Simulation summary

We ran r2SCAN+U on BaNpO2(PO4)·H2O in P21/c, No. 14 and found that its electrons per atom (filled shells, Ba 5p) is 5.9, its band centre from the valence band top (filled shells, Ba 5p) is -11.28 eV, its electrons per atom (filled shells, Np 6d) is 1.6, its band centre from the valence band top (filled shells, Np 6d) is -4.12 eV, its electrons per atom (filled shells, Np 5f) is 3.8 and its band centre from the valence band top (filled shells, Np 5f) is -1.15 eV.

When CeMnAsO in P4/nmm is calculated with r2SCAN, the electrons per atom (filled shells, Ce 5d) is 1.4, the band centre from the valence band top (filled shells, Ce 5d) is -4.85 eV, the electrons per atom (filled shells, Ce 4f) is 1.2, the band centre from the valence band top (filled shells, Ce 4f) is -0.57 eV, the electrons per atom (filled shells, Mn 3d) is 5.5 and the band centre from the valence band top (filled shells, Mn 3d) is -3.73 eV.